{"formula": "Sn3Ge3Se5Te", "sg": "P4mm, #99", "case": "(001) plane strained biaxially by +0.8%", "xc": "GW (G₀W₀@r²SCAN)", "computed Eg (direct) [eV]": 0.541}
{"formula": "B4BiAsSb2", "sg": "Amm2, #38", "case": "(001) plane strained biaxially by -1.6%", "xc": "evGW0@r²SCAN", "computed Eg (direct) [eV]": 1.126, "median of the energy distribution of optical transitions [eV]": 5.451}
{"formula": "HgZn4SSe4", "sg": "I-4m2", "xc": "HSE", "computed Eg (direct) [eV]": 1.770}
{"formula": "Al3GaO4", "sg": "C2, #5", "case": "(001) plane strained biaxially by +2%", "xc": "GGA-PBEsol", "computed Eg (direct) [eV]": 2.504}
{"formula": "chalcopyrite CuGaTe2", "sg": "I-42d, #122", "case": "+3% axial strain in the [100] direction", "lab value": "unstrained CuGaTe2 (chalcopyrite, I-42d): band gap 1.2 eV (300 K)", "xc": "PBE0", "computed Eg (direct) [eV]": 1.840}
{"formula": "Ca3HfGeO7", "sg": "I4mm, #107", "xc": "HSE", "computed Eg (direct) [eV]": 5.124}
{"formula": "HfTiO4", "sg": "P-421m", "xc": "GGA-PBEsol", "computed Eg (direct) [eV]": 2.442}
{"formula": "Sr2CaBr6", "sg": "C2/m", "case": "+1.5% uniaxial strain along [001]", "xc": "r²SCAN+D3(BJ)", "computed Eg (direct) [eV]": 4.917}